Computed values

Compound  Space group  Method  L*  CIE 1976 a* coordinate  CIE b*  C*_ab
Mg3Hg  No. 194  r2SCAN  89  0.00  -2  2